Calculated properties

When an O atom (of a hydroxyl; neighbours Ga at 1.94 Å (which has 3 O), Ga at 1.99 Å (5 O); H at 0.974 Å; 0.97 Å from the defect) at interstitial H (charge -1; as a hydroxyl; nearest metals Ga at 2.3 Å, Ga at 2.5 Å, Ga at 2.5 Å, Zn at 3.0 Å and Zn at 3.5 Å) in a-GaZnO (Ga:Zn = 1:2) is calculated with HSE06 ΔSCF on r2SCAN geometries (remark: a learned potential made the glass; metals trap two of the electrons, and in HSE06 such forms are almost never as stable as charge +1; without the cell's charged background, about 0.2 eV higher per unit of positive charge), the O 1s core-level binding energy shift relative to the O average in the defect-free film is 0.68 eV. When a substitutional arsenic impurity at the nitrogen site adjacent to a substitutional manganese impurity at the gallium site in alpha-GaN (charge -1, spin 5/2, about C3v symmetry, nucleus: Ga with 4 N at 1.90 to 1.99 Å, 2.84 Å from the atom with the most spin, mean of 3 alike) is calculated with r2SCAN on HSE06 geometries, the e²qQ/h for ⁶⁹Ga is 8.97 MHz and the N↑ − N↓ in the atom's Voronoi cell is 0.008 electrons. When the initial complex formed between Nb(CH3)3Cl2 and SiF2 in the gas phase en route to the insertion product Nb(SiClF2)(CH3)3Cl (S = 0) is calculated with ωB97M-V//ωB97X-D3(BJ) (remark: not checked against measurements), the relative enthalpy ΔH at 298 K (isolated reactants taken as zero) is -19.3 kJ/mol. We ran r2SCAN+rVV10 on the reaction O-ZnMe* + NH3 → O-Zn(NH2)* + CH4 (co-reactant's ligand exchange; following O-H* + ZnMe2 → O-ZnMe* + CH4; the grafted Zn is bonded to one O of the surface) on α-cristobalite SiO2(101) with 4.9 single silanols per nm² (1.63 nm² cell) and found that its outward dipole of the supercell after the reaction and removal of any gaseous by-product, minus that of the pre-reaction surface is -0.04 e Å. We ran RPBE on rescaled r2SCAN geometries on chlorine trapped by the silicon vacancy in Ti5Si3 in P6_3/mcm (remark: not checked against measurements) and found that its base-10 logarithm of the number of vacancies per host atom needed to bind half of the chlorine atoms at 100 °C is -12.3, its base-10 logarithm of the number of vacancies per host atom needed to bind half of the chlorine atoms at 400 °C is -7.4 and its base-10 logarithm of the number of vacancies per host atom needed to bind half of the chlorine atoms at 800 °C is -5.2. We ran HISS on a substitutional magnesium impurity at the silicon site adjacent to a substitutional titanium impurity at the silicon site in β-Si3N4 in P6_3/m (spin state with total moment 1 μB for defect charge -1 and 0 μB for defect charge -2) (remark: such barriers missed their lab check, and real ones can be far lower) and found that its hole capture barrier from Marcus theory (initial charge state -2) is 0.16 eV. We ran HSE06 hybrid DFT on Mn on Al's site in α-Al2O3 in R-3c (charge -1, spin 5/2, about C3 symmetry, nucleus: Mn with 6 O at 1.99 to 2.21 Å, part of the defect and with the most spin) and found that its N↑ − N↓ in the atom's Voronoi cell is 4.572 electrons, its s-projected spin magnetization within the atom's PAW sphere is 0.021 electrons, its integrated p spin density inside the atomic PAW sphere is 0.034 electrons and its d-projected spin magnetization within the atom's PAW sphere is 4.471 electrons. We ran PBE0-D3(BJ)/SMD//B3LYP-D4 on Si-Si back-bond oxidation of corner Si(OH)-Si on an H-saturated Si10 cluster mimicking a (111) silicon face, by H2O2 and HF in water (3 more explicit waters, c(etchant) = 1 mol/L, etchant preassembled, oxidation in multiple steps) (remark: this method missed its lab check) and found that its largest free energy barrier at 25 °C measured from the reactants or any preceding minimum is 96.3 kJ/mol and its log10 of the Eyring rate constant per bond (s⁻¹) at 25 °C and 1 M preassociated etchant is -4.1. We ran optB88-vdW//rev-vdW-DF2 on the reaction AlH2(N(CH3)3)* → AlH(N(CH3)3)* + H* on Al/Cu-terminated θ-CuAl2(101) (remark: the same calculation in rev-vdW-DF2 missed its lab check) and found that its activation barrier relative to the adsorbed reactant is 0.21 eV. When interstitial Fe in ferroelectric LiNbO3 in R3c (with the pure elements as reservoirs) is calculated with r2SCAN with HSE06 band edges (remark: a lower state may be missing; the guest may have taken a host atom's site; not checked against measurements), the formation energy with the Fermi level at midgap is -1.73 eV and the most stable charge state with the Fermi level at midgap is 3 e. When a substitutional hafnium impurity at the magnesium site in MgO in Fm-3m (q = +1, S = 1/2, n_def = 1 × 10²⁰ cm⁻³, no scattering by free electrons or holes) is calculated with HSE06 (partly with r2SCAN force constants) + T-matrix and Boltzmann transport (remark: the same calculation in r2SCAN missed its lab check on dopants that give free carriers; leaves out scattering by the defect's spin or reorientation), the average phonon-defect scattering rate at 2 THz due to the mass difference only is 8.8 ns⁻¹, the average phonon-defect scattering rate at 3 THz due to the mass difference only is 340 ns⁻¹, the average phonon-defect scattering rate at 4 THz due to the mass difference only is 230 ns⁻¹, the average phonon-defect scattering rate at 6 THz due to the mass difference only is 48 ns⁻¹, the average phonon-defect scattering rate at 8 THz due to the mass difference only is 27 ns⁻¹ and the average phonon-defect scattering rate at 12 THz due to the mass difference only is 22 ns⁻¹. We ran r2SCAN meta-GGA on an O atom (bonded to 1 In and 2 Ga; 3.08 Å from the defect) at an O vacancy holding one H (charge +1; as H on metal; the missing O was bonded to 2 In and 2 Ga; nearest metals Ga at 1.9 Å, In at 2.1 Å, In at 2.3 Å, Ga at 2.5 Å and Ga at 3.7 Å) in a-InGaO (In:Ga = 1:2) (remark: not checked against measurements; a learned potential made the glass; the structure isn't a minimum in HSE06; without the cell's charged background, about 0.2 eV higher per unit of positive charge; with the core hole its sign may differ) and found that its initial-state O 1s core-level binding energy shift relative to the O average in the defect-free film is 0.36 eV and its initial-state oxygen 1s core-electron binding energy minus that of the same atom without the defect is 0.13 eV. When the recoil ejection of F from the surface of (110)-oriented molybdenum with 3.6 × 10¹⁴ fluorine atoms/cm² added to its bare surface (T = 0 K, cell area A = 0.84 nm², E_recoil = 5.69 eV, outward and ⊥ surface, outermost F bound to 3 substrate Mo atoms, single trajectory) is calculated with r2SCAN molecular dynamics (remark: the fragment may still share charge with the slab where its flight was stopped), the outward normal displacement of F at t = 7.26 fs is 0.54 Å, the outward normal displacement of F at t = 15.44 fs is 1.07 Å, the outward normal displacement of F at t = 23.42 fs is 1.51 Å, the outward normal displacement of F at t = 34.85 fs is 2.04 Å, the outward normal displacement of F at t = 48.52 fs is 2.57 Å and the outward normal displacement of F at t = 61.16 fs is 3.02 Å. We ran r2SCAN+rVV10 on indium-doped tetragonal ZrO2 (space group P42/nmc) with In on 6.25% of its cation sites and compensating vacancies on 1.56% of its O sites (polar-phase (111) in-plane lattice, ε∥ = 0%, this phase in its lowest-energy epitaxial orientation, single quasirandom Zr30In2O63 supercell) (remark: this method missed its lab check) and found that its total energy relative to the ferroelectric orthorhombic (Pca2_1) film is 13.6 meV per formula unit. We ran r2SCAN+rVV10 on the band of the antisymmetric Hf-O stretch of O bonded to four Hf (mixed with the Hf-O stretch of OH bonded to two Hf; one mode per cell) at the reacting site after the step O-HfCl3* + H2O → O-HfCl2(OH)* + HCl (earlier: HfCl4 binds at O-H and loses Cl as HCl) on hydroxylated monoclinic HfO2(-111), with 2.3 terminal OH and 2.3 bridging OH per nm² (1.3 nm² cell) (remark: the product may have lower forms; less sure, as it couples to atoms that were held) and found that its contribution of the assigned motion to the band is 38 %. We ran LAK with a full core hole on r2SCAN geometries on an O atom (neighbours In at 2.00 Å (which has 4 O), In at 2.08 Å (5 O), In at 2.11 Å (5 O)) in a-InZnO (In:Zn = 2:1) (quenched sample no. 7, free of defects, convolved with a 1 eV broadening function, energies calibrated on the observed peak of ZnO) (remark: such values missed their lab check; a learned potential made the glass) and found that its O K-edge XANES onset energy at σ = 0.25 Mb is 530.71 eV, its center of gravity of the O K-edge absorption from 528 to 548 eV is 538.27 eV and its photon energy hν of the single maximum in the O K-edge photoabsorption cross-section is 536.4 eV.